Computed values

SiGe (Cm); DFT (PBEsol); lattice constant a: 6.809 Å; lattice constant b: 3.934 Å; lattice constant c: 16.17 Å